Computed values

Calculations on Mg$_{3}$Y$_{2}$Co$_{2}$ (Cmmm, #65) with DFT-PBEsol yield a volume of 21.0 Å^3/atom. With rev-vdW-DF2, we obtain for a 2D form of Sn$_{2}$TeS$_{6}$ (P$\bar{3}$1m, #162) (1 ML) (remark: doubtful: it includes the strain energy of another functional's geometry) a formation enthalpy of -0.29 eV atom⁻¹. With PET-OMAD-S (machine-learned potential), we obtain for RhSn$_{4}$ (Ccce, #68) an incompressibility of 72 GPa. With PET-OMat-S (machine-learned potential), we obtain for a neutral tin monovacancy (V$_{Sn}$) in NaBaAgSnS$_{4}$ (I$\bar{4}$, #82) (32-atom supercell, referenced to the pure elements) an energy of formation of 5.04 eV. Calculations on Gd$_{2}$ZrO$_{5}$ (Cmcm, #63) with HSEsol yield a net spin moment of 1.75 μ_B/atom. Calculations on a scheelite-type LiScF$_{4}$(001) slab (5.0 Å slab) with DFT (LDA) yield a CBM depth below vacuum of 2.60 eV. With r²SCAN+D3(BJ), we obtain for TaV5C6 (C2/m) a mean density of states in a window of roughly ±0.4 eV centred on E$_{F}$ of 0.520 states/eV per atom. Calculations on a neutral oxygen monovacancy (V$_{O}$) (site 2 of 2) in La$_{4}$Cu$_{3}$S$_{4}$O$_{4}$ (Fmm2, #42) (30 atoms per supercell) with HISS yield a mean density of states in a window of roughly ±0.4 eV centred on E$_{F}$ of 0.000 states/eV per atom.